Calculated properties

[harmonic transition-state theory on rev-vdW-DF2] conversion of adsorbed AlH(CH3)2Cl and adsorbed RhCl2 into adsorbed AlH(CH3)Cl and adsorbed Rh(CH3)Cl2 on Al/Rh-terminated RhAl(110) (remark: this method missed its lab check on barriers; a bond is so stretched that an adsorbate may be little more than its pieces; the barrier may be far too high, as the path may not begin at the reactant's lowest pose): base-10 logarithm of the per-site forward rate constant in s⁻¹ at 200 °C and unit coverages = 0.7, base-10 logarithm of the per-site forward rate constant in s⁻¹ at 300 °C and unit coverages = 2.8, base-10 logarithm of the per-site forward rate constant in s⁻¹ at 400 °C and unit coverages = 4.2
[collision-limit rate theory on ωB97M-V//ωB97X-D3(BJ)] the gas-phase silylation ScBr3 + SiH2Cl2 → Sc(SiHCl2)Br2 + HBr (remark: not checked against measurements; no saddle was found, and the real rate may be far lower): upper limit to log10 of the reaction efficiency k/k_coll at 100 °C (high-pressure limit) = -21.3, upper limit to log10 of the reaction efficiency k/k_coll at 200 °C (high-pressure limit) = -16.9, upper limit to log10 of the reaction efficiency k/k_coll at 300 °C (high-pressure limit) = -14.0, upper limit to log10 of the reaction efficiency k/k_coll at 400 °C (high-pressure limit) = -11.9
[HSE06 on r2SCAN geometries] a-In-Ga-O (cation ratio In:Ga = 1:2), O atom (bonded to 2 In and 2 Ga; 3.81 Å from the defect) at an O vacancy (charge +2; the missing O was bonded to 4 In; nearest metals In at 2.0 Å, In at 2.2 Å, In at 2.5 Å, Ga at 3.2 Å and In at 3.5 Å) (remark: such values missed their lab check; a learned potential made the glass; includes a lasting rearrangement of the glass): ¹⁷O NMR quadrupolar coupling parameter C_Q = 3.44 MHz
[r2SCAN-D4//ωB97X-D3(BJ)] the gas-phase dissociative ionization e⁻ + Mo(NtBu)(OH) → Mo(OH) + NtBu⁺ (rearranged) + 2 e⁻ (remark: not checked against measurements): 0 K thermochemical limit for the reaction = 10.63 eV
[PBE0-D3(BJ)//ωB97X-D3(BJ)] gas-phase dissociation Si(vinyl)F → Si(vinyl) + F (remark: not checked against measurements): bond dissociation energy (BDE) at 0 K = 6.05 eV
[ωB97X-D3(BJ)] gas-phase protolysis WOCl4 + (CH3)2NNH2 → WO(CH3N(CH3)NH)Cl3 + HCl: ΔS of reaction at 1 bar and 298 K = -36.6 J/(mol K), ZPE correction to ΔH_rxn = -8.3 kJ mol⁻¹
[DD-PBE0] O vacancy occupied by a single H atom in amorphous In-Ga-Zn-O (In:Ga:Zn = 1:1:4), site-averaged, EF at the CBM, relative to ½O2 and ½H2 (remark: a learned potential made the glass; not checked against measurements; some of its traps are shallow in r2SCAN, and may ionise in a larger cell): charged-state formation energy (q = -1) = 4.21 eV
[rev-vdW-DF2] an adlayer of CH3O on Ru(0001), 1.02 nm² cell: WF at 8.8 per nm² = 3.33 eV, average Bader charge per adsorbate at a coverage of 8.8 nm⁻² = -0.51 e, WF at 9.8 per nm² = 3.36 eV, average Bader charge per adsorbate at a coverage of 9.8 nm⁻² = -0.49 e, WF at 10.8 per nm² = 3.43 eV, average Bader charge per adsorbate at a coverage of 10.8 nm⁻² = -0.49 e
[ωB97M-V//r2SCAN+rVV10] atomic F on unsupported 1L WS2, areal density of adsorbates: 0.72 nm⁻² (remark: not checked against measurements): adsorption energy, negative when adsorption is favourable = -0.91 eV, adsorption energy with respect to 1/2 F2(g) = -0.09 eV
[transition-state theory on rev-vdW-DF2//r2SCAN+rVV10 (no better than guessing on published processes)] W(110) (clean) vs. a-SiO2 (4.1 OH nm⁻²), initial uptake of HfCl4 after the inhibitor 1,3-dimethylimidazol-2-ylidene (100 Pa; a full layer wherever it stays), precursor gas at 10 Pa (remark: this method missed its lab check on sticking probabilities; first steps on ideal surfaces, not a film's selectivity; one patch of a glass that a learned potential made; the limits are for a further step that takes 1 s or no time; the slab has a lower form; this approach missed its lab check on selectivity; uptake on SiO2 may be too high; uptake on W(110) is rough): log10 uptake-rate ratio, W(110) over SiO2, at 150 °C (lower bound) = -16.3, log10 uptake-rate ratio, W(110) over SiO2, at 250 °C (lower bound) = -16.6, log10 uptake-rate ratio, W(110) over SiO2, at 350 °C (lower bound) = -15.8, upper bound on log10 of the uptake-rate ratio, W(110) to SiO2, at 150 °C = -7.5, upper bound on log10 of the uptake-rate ratio, W(110) to SiO2, at 250 °C = -7.0, upper bound on log10 of the uptake-rate ratio, W(110) to SiO2, at 350 °C = -5.5
[RPBE] surface Ta vacancy on Si/Ta-terminated Ta2Si(110) (CuAl2 structure), unreconstructed, termination with the lowest surface energy (remark: not checked against measurements; this ideal face wouldn't be stable in equilibrium): effective formation energy at 300 °C relative to the stoichiometric bulk crystal = 0.08 eV
[r²SCAN] beta-gallium oxide (space group C2/m), substitutional Sn on the Ga site, net charge +1, at the Ga lattice position having 6 O atoms 1.94 to 2.07 Å away (remark: such values missed their lab check, which had only other elements): initial-state EB(defective) − EB(pristine) for Ga 2p, averaged over 2 atoms 3.1 Å from the defect center = 0.46 eV, initial-state EB(defective) − EB(pristine) for Ga 2p, averaged over 2 atoms 3.2 Å from the defect center = 0.46 eV, initial-state EB(defective) − EB(pristine) for Ga 2p, averaged over 4 atoms 3.4 Å from the defect center = 0.40 eV
[LAK ΔSCF on r2SCAN geometries] a-InGaZnO (In:Ga:Zn = 1:2:1), O atom (neighbours In at 2.05 Å (which has 6 O), In at 2.10 Å (5 O), In at 2.19 Å (6 O), In at 2.28 Å (5 O)), no defects, quench #3 (remark: not checked against measurements; a learned potential made the glass): core-electron binding energy shift ΔCEBE of O 1s from the O mean in the defect-free film = -0.23 eV
[r²SCAN] C15 CaPd2, after r2SCAN structural relaxation: ballistic conductance per unit area across the (001) plane = 0.469 ×10¹⁵ S/m², ballistic conductance per unit area across the (110) plane = 0.471 ×10¹⁵ S/m², ballistic conductance per unit area across the (111) plane = 0.461 ×10¹⁵ S/m²
[harmonic transition-state theory on rev-vdW-DF2] the reaction AlH(N(CH3)3)* → AlH* + N(CH3)3* on Al/Ni-terminated NiAl(110) (remark: this method missed its lab check on barriers): log10 of the rate constant of the forward reaction in s⁻¹ at 200 °C = 7.0, log10 of the rate constant of the forward reaction in s⁻¹ at 300 °C = 8.1, log10 of the rate constant of the forward reaction in s⁻¹ at 400 °C = 8.9, log10 of the site-normalized backward rate constant in s⁻¹ at unit coverages, 300 °C = 8.5
[PBE0-D3(BJ)//ωB97X-D3(BJ)] entrance-channel complex of the gas-phase MoOF4 + c-(CH2SiH2CH2SiH2) → MoO(CH2SiH2CH2SiH2F)F3 reaction, singlet; second reactant: a molecular model of a carbosilane ring of two Si; surface modeled: a low-k organosilicate (remark: not checked against measurements): enthalpy change from the free reactants at 298 K = -24.3 kJ mol⁻¹
[PW6B95-D3(BJ) on a saddle from the learned potential OrbMol-v2] gas-phase insertion reaction of SiCl2 with HfF4 giving Hf(SiCl2F)F3 (remark: not checked against measurements; DFT didn't confirm this saddle): transition-state energy without ZPE or thermal corrections vs. the free reactants (singlet route, step 2 of 2) = -45.4 kJ mol⁻¹
[r2SCAN+rVV10] vacuum-separated ZrO2 (001) slab containing 6 cation layers and constructed from the monoclinic structure (space group P21/c), 27 Å² surface cell, 2 HF added to each of the top and bottom faces (remark: not checked against measurements; sensitive to the arrangement of H; the k-mesh can miss a band edge): energy from the valence band maximum to the vacuum level (average of both surfaces) = 7.44 eV, mean electron affinity of the two faces = 3.16 eV, calculated electronic band gap (counting any surface states) = 4.27 eV
[LDA] Ta/N co-doped SrHfO3 perovskite (1 Ta replacing Hf and 1 N replacing O per 8 f.u.), lowest-energy configuration found, zero stress, space group P1, pseudocubic axes with a ≤ b ≤ c (remark: the same calculation in PBEsol on the r2SCAN+rVV10 structure missed its lab check): optical dielectric constant along the a axis = 4.59, b-axis optical permittivity = 4.62, high-frequency dielectric constant along c = 4.81
[transition-state theory with Eckart tunneling on PW6B95-D3(BJ)//ωB97X-D3(BJ)] gas-phase reaction WF6 + Si(NH2)4 → W(NH2)F5 + SiF(NH2)3, second reactant: a molecular model of an amino group; surface modeled: silicon nitride (remark: not checked against measurements; part of the path wasn't followed, so the barrier may be higher): log10 of the bimolecular rate constant in cm³/(molecule·s) at 100 °C (high-pressure limit) = -19.4, log10 of the bimolecular rate constant in cm³/(molecule·s) at 200 °C (high-pressure limit) = -18.5, log10 of the bimolecular rate constant in cm³/(molecule·s) at 300 °C (high-pressure limit) = -18.0, log10 of the bimolecular rate constant in cm³/(molecule·s) at 400 °C (high-pressure limit) = -17.6
[LDA] antipolar Pbca Hf0.5Zr0.5O2 co-doped with 6.25% La and 6.25% Ga on the cation sublattice and charge-compensated by 3.12% vacancies on the O sublattice, cell and ions relaxed to zero stress, single Hf14Zr14La2Ga2O62 SQS cell (remark: not checked against measurements): shortest pseudocubic lattice parameter = 5.012 Å, pseudocubic lattice parameter bpc, with apc ≤ bpc ≤ cpc = 5.069 Å, largest pseudocubic lattice parameter = 5.160 Å
[ωB97M-V/SMD//B3LYP-D4] aqueous-phase reaction SiH2(OH)-Si(SiH3)2GeH3 + H2O (Si–Si cleavage, SiGe cluster model), in neat water with 3 additional explicit waters, direct route without adduct formation (remark: this method missed its lab check; the change with temperature is unreliable): Gibbs free energy barrier at 80 °C (largest rise from the reactants or any preceding minimum) = 86.5 kJ mol⁻¹, common logarithm of the transition-state theory (TST) rate per bond per second in pure water at 80 °C = 0.1, Gibbs free energy barrier at 160 °C (largest rise from the reactants or any preceding minimum) = 100.5 kJ mol⁻¹, common logarithm of the transition-state theory (TST) rate per bond per second in pure water at 160 °C = 0.8
[RPBE//r2SCAN+rVV10] amorphous HfO2 with 6.7 OH per nm², after replacing 5.0 OH per nm² by Cl, 1.20 nm² cell (remark: a rebuilt layer, which a real surface needn't reach; one patch of a glass that a learned potential made): shift of the vacuum level from the unmodified surface, relative to the potential deep in the slab = 1.96 eV
[r2SCAN+rVV10] slab of Pca2_1 Hf0.5Zr0.5O2(111) in contact on both sides with the (111) surface of short-circuited vanadium electrodes, MFM stack with abrupt interfaces, single-domain ordered-alloy FE of 6 cation layers, BCC vanadium strained to the FE lattice, P counted from nonpolar cubic fluorite (remark: not checked against measurements; an electrode reconstructed): out-of-plane internal field E_int in the film (positive if parallel to the polarization) = 1.3 MV/cm
[CCSD(T)//PBE0-D3(BJ)] gas-phase reaction WOBr4 → WOBr3 + Br (remark: not checked against measurements): enthalpy change for the reaction at 298 K = 201.2 kJ mol⁻¹
[DD-r2SCAN] α-quartz silica, F at an interstitial site adjacent to substitutional C on the O site, most favourable atomic arrangement for each defect charge (remark: the supercell may bias an open shell's anisotropy; not checked against measurements): lowest principal elastic dipole moment at charge 0 (positive sign: defect expands the lattice) = 0.5 eV, intermediate principal elastic dipole component, charge 0 (sign convention: positive = expansive) = 3.7 eV, highest principal component of the elastic dipole tensor, P_max (charge state 0, positive for expansion of the host) = 8.1 eV
[r2SCAN+rVV10] a free-standing (001) film of 7 cation layers cut from rutile (P42/mnm) SnO2, bare (remark: not checked against measurements): layer-averaged cation Bader charge (cation layer 1 from the surface, mean of top and bottom) = 2.34 e, layer-averaged cation Bader charge (cation layer 2 from the surface, mean of top and bottom) = 2.58 e, layer-averaged cation Bader charge (cation layer 3 from the surface, mean of top and bottom) = 2.60 e, layer-averaged cation Bader charge (cation layer 4 from the surface, mean of top and bottom) = 2.59 e
[harmonic transition-state theory on optB88-vdW//rev-vdW-DF2] CHCHCHCHC* → CHCHCHC* + CH* on the Si-terminated TiSi(210) surface (b < c < a) (remark: the same calculation in rev-vdW-DF2 missed its lab check on barriers; the barrier may be too low, as DFT didn't follow the whole path): log10 of the rate constant of the forward reaction in s⁻¹ at 200 °C = 0.8, log10 of the rate constant of the forward reaction in s⁻¹ at 300 °C = 2.9, log10 of the rate constant of the forward reaction in s⁻¹ at 400 °C = 4.5, log10 of the site-normalized backward rate constant in s⁻¹ at unit coverages, 300 °C = 2.2
[PBEsol ΔSCF on r2SCAN+rVV10 geometries] bare Mo(110), Cl atom (in Cl2Mo; bonded to Mo, and to 2 Mo of the surface) of the adsorbed product of the step MoCl3* → MoCl2* + Cl* (earlier: MoCl5 dissociates at its bond to Cl, then the fragment gives Cl to the face), coverage 0.89 per nm² (remark: not checked against measurements; the product may have lower forms): Cl 2p3/2 BE shift (after adding the work function of the surface without adsorbates, reference: Cl attached to H in HCl vapor) = -3.08 eV
[PBE0-D3(BJ)] gaseous TeBr (remark: spin-orbit coupling is treated only roughly): permanent electric dipole moment = 0.95 D, orbital energy of the HOMO = -6.35 eV, calculated energy difference between the LUMO and the HOMO = 2.04 eV, zero-point correction = 1.7 kJ mol⁻¹, standard entropy S° at 298 K = 264 J/(mol K), harmonic vibrational frequency of the most intense IR band = 276 cm^-1
[r²SCAN] InGaZnO4 (space group P2/m), N on O's site, Ga and Zn ordered in rows, charge 0, Cs symmetry: average distance between the defect N atom and 2 neighboring Ga atoms = 1.916 Å, total spin magnetic moment = 1 Bohr magnetons
[HSE] a Si vacancy near the interface of HfO2 on Si(001), 1.7 Å into the Si from interface 1, the upper (001) face of Si against HfO2, at a site bonded to 4 Si (remark: one site in one model; this method missed its lab check): isotropic HFCC (29Si) of the atom with the largest spin population, charge state +1 = -325.2 MHz